Simulation summary

Compound & System & Method & Shortest bond from adsorbate H to surface Ge [angstrom] \\
\hline
atomic H adsorbed on clean Ge(100)-p(2×2) with buckled dimers & coverage 0.78 per nm² & r2SCAN+rVV10 & 1.54 \\